| crystal | system | theory | remark | net Pt growth per cycle (400 °C) [atoms/nm²] |
|---|---|---|---|---|
| Pt growth on Pt(111) by thermal ALD with sequential exposures to Pt(CH₃)₂(1,5-COD) and (CH₃)₂NNH₂ | doses: 10 Pa for 2 s then 100 Pa for 10 s, with 5 s purges, cod: 1,5-cyclooctadiene | a mean-field microkinetic model on optB88-vdW//rev-vdW-DF2 (worse than guessing on published processes) | this model missed its lab check; the precursor already loosens a ligand as it lands; the model has no sink for the precursor's carbon, so any that stays limits growth; no growth of Pt, with solid C favoured; that may be false, as this functional puts deposition too far uphill; not yet steady | 0.021 |